DFT results

We ran phonons at Γ and the response to a field (r2SCAN+rVV10) on zinc indium sulfide (ZnIn2S4) (R3m) and found that its static permittivity entered in the AMSET transport calculation is 12.0 and its effective PO phonon energy ħω_PO is 32 meV.
When Li2O2Pd (Immm) is calculated with phonons at Γ and the response to a field (r2SCAN+rVV10), the static permittivity entered in the AMSET transport calculation is 10.3 and the effective PO phonon energy ħω_PO is 73 meV.
When Al2Bi4S9 (P-3c1) is calculated with phonons at Γ and the response to a field (r2SCAN+rVV10), the static permittivity entered in the AMSET transport calculation is 31.9 and the effective PO phonon energy ħω_PO is 34 meV.
When AlAsSeZn (Pmn2_1) (temperature: 900, bands: hse06, carriers: holes, doping: 19) is calculated with phonons at Γ and the response to a field (r2SCAN), the static permittivity entered in the AMSET transport calculation is 10.0 and the effective PO phonon energy ħω_PO is 35 meV.
When BaSiP2 (I-42d) (temperature: 600, bands: hse06, carriers: holes, doping: 19) is calculated with phonons at Γ and the response to a field (r2SCAN), the static permittivity entered in the AMSET transport calculation is 15.1 and the effective PO phonon energy ħω_PO is 28 meV.
We ran phonons at Γ and the response to a field (r2SCAN+rVV10) on Mg2AsN3 (Cmc21) and found that its static permittivity entered in the AMSET transport calculation is 8.6 and its effective PO phonon energy ħω_PO is 90 meV.
We ran phonons at Γ and the response to a field (r2SCAN) on Cu2Al2Te3Se (C2) and found that its static permittivity entered in the AMSET transport calculation is 10.0 and its effective PO phonon energy ħω_PO is 36 meV.
We ran phonons at Γ and the response to a field (r2SCAN+rVV10) on SrSn2O3 (P21/c) (temperature: 600, bands: hse06, carriers: holes, doping: 19) and found that its static permittivity entered in the AMSET transport calculation is 10.7 and its effective PO phonon energy ħω_PO is 55 meV.
We ran phonons at Γ and the response to a field (r2SCAN) on CaGe2O10SrTi2 (P2_1) and found that its static permittivity entered in the AMSET transport calculation is 28.4 and its effective PO phonon energy ħω_PO is 74 meV.
We ran phonons at Γ and the response to a field (r2SCAN+U) on GaI8Nb (C2/m) (temperature: 600, bands: hse06, carriers: holes, doping: 19) and found that its static permittivity entered in the AMSET transport calculation is 6.3 and its effective PO phonon energy ħω_PO is 15 meV.
We ran phonons at Γ and the response to a field (r2SCAN) on Bi2In4Se9 (P-3c1) (temperature: 300, bands: hse06, carriers: electrons, doping: 19) and found that its static permittivity entered in the AMSET transport calculation is 31.2 and its effective PO phonon energy ħω_PO is 22 meV.
When stannite Cu2ZnSiS4 (I-42m) is calculated with phonons at Γ and the response to a field (r2SCAN), the static permittivity entered in the AMSET transport calculation is 9.1 and the effective PO phonon energy ħω_PO is 37 meV.
We ran phonons at Γ and the response to a field (r2SCAN+rVV10) on Na2Se2Zn (Ibam) and found that its static permittivity entered in the AMSET transport calculation is 10.2 and its effective PO phonon energy ħω_PO is 27 meV.
When AgBO4Zn2 (I-42m) is calculated with phonons at Γ and the response to a field (r2SCAN), the static permittivity entered in the AMSET transport calculation is 10.3 and the effective PO phonon energy ħω_PO is 62 meV.
We ran phonons at Γ and the response to a field (r2SCAN) on sulvanite-type copper tantalum sulfide and found that its static permittivity entered in the AMSET transport calculation is 6.1 and its effective PO phonon energy ħω_PO is 48 meV.
When Cs2TeSe3 (P21/c) is calculated with phonons at Γ and the response to a field (r2SCAN+rVV10), the static permittivity entered in the AMSET transport calculation is 6.4 and the effective PO phonon energy ħω_PO is 12 meV.
When Bi2S2Te (R3m) is calculated with phonons at Γ and the response to a field (r2SCAN+rVV10), the static permittivity entered in the AMSET transport calculation is 62.3 and the effective PO phonon energy ħω_PO is 26 meV.
When Cs4P2Zn (R-3m) is calculated with phonons at Γ and the response to a field (r2SCAN+U), the static permittivity entered in the AMSET transport calculation is 8.8 and the effective PO phonon energy ħω_PO is 17 meV.
When BeHg2Te3 (Cmc2_1) is calculated with phonons at Γ and the response to a field (r2SCAN), the static permittivity entered in the AMSET transport calculation is 16.6 and the effective PO phonon energy ħω_PO is 13 meV.
We ran phonons at Γ and the response to a field (r2SCAN+rVV10) on Cd3S2Se (Cmc2_1) (temperature: 600, bands: hse06, carriers: electrons, doping: 19) and found that its static permittivity entered in the AMSET transport calculation is 9.1 and its effective PO phonon energy ħω_PO is 32 meV.
When SiBr2Cl (C2/m) is calculated with phonons at Γ and the response to a field (r2SCAN+rVV10), the static permittivity entered in the AMSET transport calculation is 3.5 and the effective PO phonon energy ħω_PO is 41 meV.
When Sc2TiO5 (Cmc21) is calculated with phonons at Γ and the response to a field (r2SCAN+U), the static permittivity entered in the AMSET transport calculation is 17.8 and the effective PO phonon energy ħω_PO is 84 meV.
When S3Sr2Zn (Pnma) is calculated with phonons at Γ and the response to a field (r2SCAN+rVV10), the static permittivity entered in the AMSET transport calculation is 11.4 and the effective PO phonon energy ħω_PO is 35 meV.
When B1 magnesium sulfide is calculated with phonons at Γ and the response to a field (r2SCAN+rVV10), the static permittivity entered in the AMSET transport calculation is 14.0 and the effective PO phonon energy ħω_PO is 51 meV.
We ran phonons at Γ and the response to a field (r2SCAN) on MgAgAs-type hafnium nickel tin and found that its static permittivity entered in the AMSET transport calculation is 23.4 and its effective PO phonon energy ħω_PO is 31 meV.
When AgAlHg2S4 (I-4) is calculated with phonons at Γ and the response to a field (r2SCAN), the static permittivity entered in the AMSET transport calculation is 14.5 and the effective PO phonon energy ħω_PO is 21 meV.
When S2TeY2 (Immm) is calculated with phonons at Γ and the response to a field (r2SCAN), the static permittivity entered in the AMSET transport calculation is 13.3 and the effective PO phonon energy ħω_PO is 32 meV.
We ran phonons at Γ and the response to a field (r2SCAN+rVV10) on Al2SeTe2 (Cc) (temperature: 600, bands: hse06, carriers: electrons, doping: 19) and found that its static permittivity entered in the AMSET transport calculation is 9.1 and its effective PO phonon energy ħω_PO is 28 meV.
When Al2GeS (I-42d) is calculated with phonons at Γ and the response to a field (r2SCAN), the static permittivity entered in the AMSET transport calculation is 12.2 and the effective PO phonon energy ħω_PO is 47 meV.
When t-lanthanum vanadate is calculated with phonons at Γ and the response to a field (r2SCAN), the static permittivity entered in the AMSET transport calculation is 12.0 and the effective PO phonon energy ħω_PO is 53 meV.
When CaCl4Sn (C2/m) is calculated with phonons at Γ and the response to a field (r2SCAN+rVV10), the static permittivity entered in the AMSET transport calculation is 35.9 and the effective PO phonon energy ħω_PO is 25 meV.
We ran phonons at Γ and the response to a field (r2SCAN+rVV10) on GeP4SnZn2 (I-4) and found that its static permittivity entered in the AMSET transport calculation is 12.5 and its effective PO phonon energy ħω_PO is 43 meV.